Task: estimate the r²SCAN result for silicon at the (001) twist boundary (Σ5) of fcc aluminum (1.25 solutes per nm² of boundary) (remark: this method missed its lab check).
Answer: segregation energy at the most stable site, relative to the most stable site in bulk Al (negative = bound) -0.28 eV